With one-shot HSE06 on r2SCAN+rVV10 orbitals and geometries, we obtain for an isolated slab with 8 metal-atom layers built from bulk ferroelectric Pca21 HfO2 in the (011) orientation (polarization along c, 1 Cl⁻ adsorbed on the positive surface and 1 H⁺ on the negative surface per 37 Å² cell) (remark: not checked against measurements; rough, as the bare film leaves this phase) an energy of reaction of the pristine film with HCl, per charge pair formed on its faces (negative if exothermic) of -1.288 eV.

Calculations on an isolated slab with 4 metal-atom layers built from bulk ferroelectric Pca21 ZrO2 in the (001) orientation (polar axis: c, supercell: 1×2, negative-to-positive face transfer: 1 O²⁻ per 53 Å²) with PBEsol on r2SCAN+rVV10 geometries (remark: not checked against measurements; it may have no barrier to the lower form; rough, as the bare film leaves this phase; only metastable) yield a formation energy per surface charge pair, referenced to the bare film (negative values are favorable) of 2.290 eV.